Formula  Symmetry  System  Method  Remark  Result  experiment
Sr5PbTe6  P-31m, trigonal  -  r2SCAN0  -  theoretical band gap 3.6 eV  -
K2TaNbO6  Cm  +1% uniaxial strain along [001]  r2SCAN+D3(BJ)-ATM  -  average ε_∞ 4.857; n_avg (long-wavelength limit, mean over directions) 2.204  KTa0.5Nb0.5O3 (alloy): refractive index 2.275 (film, at 488 nm)
cobalt  I4/mmm, tetragonal  -  DFT-PBEsol  -  near-Fermi-level density of states (DOS, window half-width ≈ 0.2 eV) 1.336 states/eV per atom; Fermi-surface average of v_F 3.418 10⁵ m/s; degree of spin polarisation around E_F -77.90 %; largest on-site spin moment 1.781 μB  Co (phase not stated): ordered moment 1.71 μB (for Co, spin moment, 3d plus 4s, neutron diffraction)
Sr3MnO  Pm-3m, cubic  -  r2SCAN+SOC  -  net magnetization 1.0 μ_B/atom  -
VPt4Ge3  I4/mmm, tetragonal  -  BEEF-vdW  -  net magnetization 0.2 μ_B/atom  -
BaInAlO4  I4mm  -  WC  -  formation enthalpy -2.3 eV atom⁻¹  -
LiBGeS4  I-4, tetragonal  -  DSH  -  theoretical lowest direct band-gap energy E_dir 4.672 eV  -
ScRhPb  Pnma, orthorhombic  -  PBEsol+DMFT  -  maximum long-time d-shell magnetic moment in the paramagnetic phase 0.049 μB; largest instantaneous d-shell magnetic moment 1.177 μB; quasiparticle mass enhancement 1/Z 1.044  -
Ba4N2S  Fd-3m, cubic  -  DFT-r2SCAN  -  cell volume per atom 31 A^3/atom  -
Sr2ScO3F  P4/nmm, tetragonal  -  DFT-HSE06  -  unit-cell edge length a 4.055 Å; cell parameter along the c axis 12.90 Å; crystallographic density D_x 4.495 g cm⁻³; mean nearest-neighbour distance 2.203 Å  -
Pt3Ni  P4/mmm, tetragonal  -  DFT-PBEsol  -  theoretical band gap 0.0 eV  -
BaPb2Te2Se  Immm, orthorhombic  -  RS-DDH  -  theoretical lowest direct band-gap energy E_dir 1.745 eV  -
YTiBr6  Fm-3m, cubic  -  DFT-r2SCAN  -  near-Fermi-level density of states (DOS, window half-width ≈ 0.2 eV) 0.758 states/eV per atom; degree of spin polarisation around E_F 100 %; largest on-site spin moment 0.921 μB  -
Al3NbO7  Pnma, orthorhombic  -  MACE-MPA-0 (machine-learned potential)  -  formation enthalpy -2.8 eV atom⁻¹  -
Cd4HgS4Te  Cm, monoclinic  -0.8% isotropic strain within the (001) plane  SevenNet-0+D3(BJ) (machine-learned potential)  -  strain energy 0.503 meV/atom; half-trace of the in-plane stress tensor (compression negative) -0.374 GPa  -
TiCu5  F-43m, cubic  +1.5% strain along the [110] axis, no transverse cell relaxation  DFT-r2SCAN  -  mean nearest-neighbour distance 2.501 Å; shortest Ti–X distance (X in the first shell) 2.778 Å; maximum first-shell Ti–neighbour separation r_max 2.930 Å  -
hexagonal lanthanum oxysulfide  -  -  DFT (LDA)  -  theoretical lowest direct band-gap energy E_dir 3.317 eV  -
Rb3ErV2O8  P-3m1, trigonal  -  CHGNet 0.3.0 (machine-learned potential)  not the ground state  cell volume per atom 18 A^3/atom  -
Mg2CoZn3  R-3m, rhombohedral  +1.2% [11-20]/[1-100] shear strain  DFT-HSE06  -  near-Fermi-level density of states (DOS, window half-width ≈ 0.2 eV) 0.429 states/eV per atom; strain energy 0.271 meV/atom; shear stress τ 0.529 GPa  -
Li3CrH6  C2/m, monoclinic  -  MS1  doubtful: it includes the strain energy of another functional's geometry  formation enthalpy -0.3 eV atom⁻¹  -
Sr4TiCoO8  Cmmm, orthorhombic  P = 4 GPa  DFT-HSE06  -  net magnetization 0.1 μ_B/atom  -
MgCdPbHgSe4  I-4, tetragonal  P = 1.5 GPa  DFT-r2SCAN  -  theoretical band gap 1.2 eV  -
BaCaRuAlO6  F-43m, cubic  -  DFT-PBEsol  not the ground state  bulk elastic modulus 176 GPa  -
SrHfO3  P4mm  -  DFT (LDA)  -  theoretical band gap 3.7 eV  SrHfO3 (cubic perovskite, Pm-3m): band gap 6.1 eV